Computed values

Ni$_2$PdPtFe$_6$ (P4mm, #99), -4.5% biaxial strain in the (001) plane, other dimensions held | hybrid DFT (HSE06) | calculated band gap: 0.00 eV
Cu$_2$I$_4$BrCl (Pm, #6) | hybrid DFT (HSE06) | calculated band gap: 1.84 eV